{"formula": "scission of surface-bound RhCl(PF3)2 into surface-bound RhCl(PF3) and PF3 on Rh(111) predosed with Si to 10.2 atoms/nm²", "case": "A = 1.57 nm²", "xc": "r2SCAN+rVV10//rev-vdW-DF2", "remark": "the same calculation in rev-vdW-DF2 missed its lab check on clean surfaces' barriers; an adsorbed state may be short-lived; it may split as it lands; the surface itself rearranges; only an estimate, as no saddle converged; the slab's lower magnetic state isn't used", "activation energy from the adsorbed reactant [eV]": 0.58}